First-principles data

Compound & System & Theory & Remark & Result \\
\hline
methyl-functionalized amorphous SiO2 (model of SiOCH) with 2.8 Si-CH3/nm² and 1.4 OH/nm² & reaction O-H* + SiH3(NiPr2) → O-SiH2(NiPr2)* + H2 (SiH3(NiPr2) = (diisopropylamino)silane), supercell area of 1.45 nm² & HSE06-D3(BJ)//r²SCAN+rVV10 & r2SCAN+rVV10 missed its lab check on barriers; one patch of a glass that a learned potential made; the slab may have a lower form & activation barrier (from the adsorbed state) 1.58 eV; transition-state energy (relative to the separated reactants) 0.78 eV \\
chlorinated α-Al2O3(0001), with 5.1 terminal Cl and 5.1 bridging OH per nm² & etch step *AlCl + *OH + HF(g) + HF(g) → *AlCl-F + HF(g) + H2O(g) (HF turning OH into H2O, with a second HF as the proton's relay), 1.37 nm² cell & RPBE//r²SCAN+rVV10 & not checked against measurements & activation barrier (from the adsorbed state) 1.36 eV; transition-state energy (relative to the separated reactants) 1.28 eV \\
fluorinated m-HfO2(-111) with 18.3 F/nm² & etch step *HfF4 + HCl(g) → *HfF4-Cl + H (on 1 O) (HCl splitting its H-Cl bond), bonded neighbors of one Hf in the initial state: O (1.96, 1.98, 2.22 Å), F (2.01, 2.05, 2.14, 2.34 Å), lateral cell area 1.31 nm² & rev-vdW-DF2//r²SCAN+rVV10 & not checked against measurements; the surface is metastable, as it has a lower form & activation barrier (from the adsorbed state) 1.19 eV; transition-state energy (relative to the separated reactants) 0.90 eV; reverse barrier 0.00 eV; overall barrier (largest rise from any state to a later one) 1.19 eV \\
W (110), bare & reaction Mo(C6H6)2 → C12H11Mo* + H* (by C-H scission), supercell area of 1.13 nm² & RPBE//r²SCAN+rVV10 & r2SCAN+rVV10 missed its lab check on barriers; crowded by its periodic images; the adsorbed molecule has a nearly broken bond & activation barrier (from the adsorbed state) 1.21 eV \\
bare Mo(110) & reaction SiMe2(NMe2)2 → SiMe2(NMe2)* + NMe2* (SiMe2(NMe2)2 = bis(dimethylamino)dimethylsilane), 1.12 nm² cell & optB88-vdW//r²SCAN+rVV10 & r2SCAN+rVV10 missed its lab check on barriers; crowded by its periodic images & activation barrier (from the adsorbed state) 0.09 eV; transition-state energy (relative to the separated reactants) -1.37 eV \\
β-Si3N4(0001) substrate with reactive-site densities of 6.0 NH2/nm² and 6.0 NH/nm² & reaction N-SiHCl2* + NH3 → N-SiHCl(NH2)* + HCl (co-reactant's ligand exchange; following N-H* + SiHCl3 → N-SiHCl2* + HCl; the grafted Si is bonded to one NH of the surface), surface supercell of 1.50 nm² & RPBE//r²SCAN+rVV10 & r2SCAN+rVV10 missed its lab check on barriers & activation barrier (from the adsorbed state) 0.14 eV; transition-state energy (relative to the separated reactants) 0.40 eV; overall barrier (largest rise from any state to a later one, desorption included) 0.58 eV \\
clean Si(001)-2×1 & reaction InCl3(g) → InCl2* + Cl* (dissociative adsorption; the two halves go to neighbouring atoms of two dimers in one row) at whichever two nearby dimer atoms give the lowest path (bare Si and bare Si), 2.36 nm² cell & HSE06-D3(BJ)//r²SCAN+rVV10 & r2SCAN+rVV10 missed its lab check on barriers; a barrierless path may exist; a higher saddle may lie on the way; a lower path may exist; a spin crossing wasn't calculated; a state with two lone dangling bonds may have a lower, spin-polarized form; other bonds change too; the path was followed in a higher electronic state; the saddle covers only a later part of the step; the saddle may be that of another motion & activation barrier (from the start of the path) 0.00 eV; transition-state energy (relative to the separated reactants) -3.16 eV; reverse barrier 0.63 eV \\
clean Si(001)-2×1, strained by −3.0% in its plane & reaction Te (adatom) + Si (top layer) → Te (top layer) + Si (adatom) (an adatom's exchange into the top layer), 2.22 nm² cell & RPBE//r²SCAN+rVV10 & not checked against measurements & activation barrier 1.66 eV; reverse barrier 0.69 eV \\
Ge(111) surface with each topmost Ge atom bonded to one H atom & etch step (*Ge)3GeH + HF(g) → (*Ge)2GeHF + *GeH (HF breaking the Ge-Ge back bond), in-plane cell area of 1.25 nm² & HSE06-D3(BJ)//r²SCAN+rVV10 with a ωB97M-V cluster correction & r2SCAN+rVV10 missed its lab check on barriers & activation barrier (from the adsorbed state) 2.16 eV; transition-state energy (relative to the separated reactants) 2.02 eV; reverse barrier 1.40 eV \\
otherwise H-saturated Si(001)(2×1) & reaction SiH2Cl* + H* → SiH2* + HCl(g) (elimination from an adsorbed fragment; the group's Cl leaves with the other site's H, and its Si atom bonds to that site) at neighbouring atoms of two dimers in one row (Ge-SiH2Cl and Ge-H), surface supercell of 2.36 nm² & r²SCAN+rVV10 & not checked against measurements & activation barrier (from the start of the path) 2.68 eV; reverse barrier (from the adsorbed products) 0.99 eV \\
amorphous Ta2O5 with 4.7 OH per nm² & reaction HfCp(OMe)3 → Hf(C5H5)(OMe)2* + OMe* (HfCp(OMe)3 = (cyclopentadienyl)trimethoxohafnium), 1.27 nm² cell & ωB97M-V//r²SCAN+rVV10 & r2SCAN+rVV10 missed its lab check on barriers; crowded by its periodic images; includes a rearrangement of the surface; one patch of a glass that a learned potential made; the saddle may be that of another motion; the slab has a lower form & activation barrier (from the adsorbed state) 0.77 eV \\
bare TiN(100) & reaction NMe3 → C3H8N* + H* (by C-H scission, on the surface's metal atoms; NMe3 = trimethylamine), 1.16 nm² cell & rev-vdW-DF2//r²SCAN+rVV10 & r2SCAN+rVV10 missed its lab check on barriers & activation barrier (from the adsorbed state) 1.89 eV; transition-state energy (relative to the separated reactants) 0.92 eV \\
clean tetragonal SrTiO3(001) with TiO2 as the outermost layer & etch step *TiF + HF(g) → *TiF-F + H (on 1 O) (HF splitting its H-F bond; once the site has reacted with 1 HF), cell area 1.21 nm² & RPBE//r²SCAN+rVV10 & not checked against measurements; a barrierless path may exist; a higher saddle may lie on the way; a lower path may exist; a surface atom is also pulled from its site & activation barrier (from the adsorbed state) 0.77 eV; transition-state energy (relative to the separated reactants) 0.37 eV; reverse barrier 1.24 eV \\
(10-10) face of AlN with all outermost Al singly NH2-terminated and all outermost N singly H-terminated & reaction N-AlMe2* + NH2 → N-AlMe(CH2)* + NH3 (hydrogen abstraction by a radical; following N-H* + AlMe3 → N-AlMe2* + CH4; the grafted Al is bonded to one N and one NH2 of the surface), simulation cell of area 0.93 nm² & HSE06-D3(BJ)//r²SCAN+rVV10 & not checked against measurements & activation barrier (from the adsorbed state) 0.20 eV; transition-state energy (relative to the separated reactants) 0.03 eV; reverse barrier (from the adsorbed products) 0.73 eV; overall barrier (largest rise from any state to a later one, desorption included) 0.20 eV \\
uncovered Cu(111) surface & etch step CCl4(g) → CCl3 (on 3 Cu) + Cl (on 3 Cu), where the CCl3 is held only through its Cl, with no bond from its C to the surface (CCl4 breaking its C-Cl bond), cell area 0.88 nm² & rev-vdW-DF2//r²SCAN+rVV10 & not checked against measurements & activation barrier (from the adsorbed state) 0.09 eV; transition-state energy (relative to the separated reactants) -0.26 eV; overall barrier (largest rise from any state to a later one) 0.09 eV \\
pristine GaAs(001) c(4×4)β & reaction H2O(g) → OH* + H* (dissociative adsorption) at the two atoms of one dimer (bare As and bare As), at the center dimer of a dimer block, 1.28 nm² supercell & rev-vdW-DF2//r²SCAN+rVV10 & r2SCAN+rVV10 missed its lab check on barriers & activation barrier (from the adsorbed state) 1.94 eV; transition-state energy (relative to the separated reactants) 1.71 eV; reverse barrier 0.50 eV \\